trigonal Ir5Pd (P-3m1); PBEsol; mean density of states in a window of roughly ±0.2 eV centred on EF 1.013 states/eV per atom
tetragonal LaMnSi (100) (P4/nmm), 4.0 Å slab; MACE-MPA-0 (machine-learned potential); surface energy γ 1.18 J m-2
TiNb2Sn (F-43m), (110) surface, 7.0 Å film; MACE-MPA-0 (machine-learned potential); surface energy γ 1.58 J m-2
Sc3PdGa2, (101) film, about 9 Å thick ({310} on the underlying cubic axes); PBEsol; mean density of states in a window of roughly ±0.2 eV centred on EF 0.786 states/eV per atom
tetragonal Ru3CoNiAl5 (110) (P4mm), 8.3 Å slab; r2SCAN; mean density of states in a window of roughly ±0.2 eV centred on EF 0.696 states/eV per atom
monoclinic Ca2Cu3Ga2 (C2/m), Zn_Ga, 1/8 substitution; optB88-vdW; mean density of states in a window of roughly ±0.4 eV centred on EF 0.473 states/eV per atom
rhombohedral GaSF (R3m), freestanding sheet, 2 layers thick; TASK (remark: doubtful); CBM depth below vacuum 2.41 eV
orthorhombic CsNa2H3 (Immm), Ca_Na, 1/18 substitution; r2SCAN+rVV10; energy of substitution 0.59 eV
Sn3GeS4Se4, neutral S-on-Se antisite (site 3 of 4) in a sheet, 36-atom cell, from the pure elements; SCAN+rVV10 (remark: doubtful: it includes the strain energy of another functional's geometry); formation enthalpy -0.27 eV
rhombohedral MgLaAu4Zn2 (R-3m); HSE06; mean density of states in a window of roughly ±0.4 eV centred on EF 0.371 states/eV per atom
Ag4CuAl3 (P2/m); MACE-MPA-0 (machine-learned potential); VRH shear modulus G 26.10 GPa; E_VRH 71.32 GPa; ν (Hill average) 0.366; speed of sound (longitudinal, polycrystalline) 4.077 km/s; speed of sound (shear waves, polycrystal) 1.872 km/s; Debye temperature from elastic constants 249.0 K
cubic LaOH (F-43m), N_O, 1/8 substitution; HSE06; theoretical largest eigenvalue gap in the neighborhood of the Fermi level 3.054 eV; total spin magnetic moment of the cell 1 μB; largest on-site spin moment 0.755 μB